Simulation summary

Q: What does HSE give for orthorhombic NdIr<sub>2</sub>Cd (space group Pmma)?
A: The density of electronic states g(E) within roughly 0.2 eV on either side of the Fermi level is 0.513 states/eV per atom.

Q: What does PET-MAD-S 1.6 (machine-learned potential) give for CuBGeS4 (space group I-4)?
A: The B<sub>0</sub> is 65 GPa.